compound & space group & case & theory & remark & result \\
\hline
wurtzite aluminum nitride & P63mc & Ni_Al defect, q = -2, 1 unpaired spin, defect density 1e20 cm⁻³, without phonon-carrier scattering & r²SCAN + T-matrix and Boltzmann transport & this method missed its lab check on dopants that give free carriers; leaves out scattering by the defect's spin or reorientation & mean inverse phonon lifetime at 2 THz from the defect mass difference alone 0.18 ns⁻¹; mean inverse phonon lifetime at 3 THz from the defect mass difference alone 1.1 ns⁻¹; mean inverse phonon lifetime at 4 THz from the defect mass difference alone 4.7 ns⁻¹; mean inverse phonon lifetime at 6 THz from the defect mass difference alone 70 ns⁻¹; mean inverse phonon lifetime at 8 THz from the defect mass difference alone 55 ns⁻¹; mean inverse phonon lifetime at 12 THz from the defect mass difference alone 44 ns⁻¹ \\
rhombohedral indium gallium zinc oxide & R3m & Ti_Zn defect, modeled as ordered, q = +2 defects at 1E20/cm³, no phonon scattering by electrons or holes & r²SCAN + T-matrix and Boltzmann transport & this method missed its lab check on dopants that give free carriers; the real, disordered material conducts heat much less well & mean inverse phonon lifetime at 1.5 THz from the defect mass difference alone 0.039 ns⁻¹ \\